## cubic CoSi (P213, #198), bound Br–vacancy pair, with the vacancy on the Si site,
r2SCAN+rVV10 on rescaled r2SCAN geometries results
remark: not checked against measurements; the small cell strains the interstitial, raising its energy
log10 of the vacancies per host atom needed to trap half of the Br (100 °C): -114.0
log10 of the vacancies per host atom needed to trap half of the Br (400 °C): -63.2
log10 of the vacancies per host atom needed to trap half of the Br (800 °C): -39.7

## gas-phase reaction TiF(OMe)3 → TiF(OMe)2 + OMe
a collision-limit estimate on PBE0-D3(BJ) results
remark: not checked against measurements
log10 of an upper bound on the high-pressure rate constant in s⁻¹ (200 °C): -22.3
log10 of an upper bound on the high-pressure rate constant in s⁻¹ (300 °C): -15.0
log10 of an upper bound on the high-pressure rate constant in s⁻¹ (400 °C): -9.8